Simulation summary

CoMo₃ in No. 71 (+0.5% uniaxial deformation along [001]) was studied in r2SCAN, where its longest center-to-vertex distance in the Co coordination polyhedron equals 3.135 Å.
Ru₂Co₂Ni in No. 10 (-3% isotropic strain within the (001) plane) was studied in r2SCAN, where its longest center-to-vertex distance in the Co coordination polyhedron equals 2.642 Å and its out-of-plane strain ε_⊥ for the (001) orientation equals 1.849 %.
Within r2SCAN, MnCo in Pmma (+0.5% biaxial strain in the (001) plane) is found to have a longest center-to-vertex distance in the Co coordination polyhedron of 2.460 Å and an out-of-plane strain ε_⊥ for the (001) orientation of -0.298 %.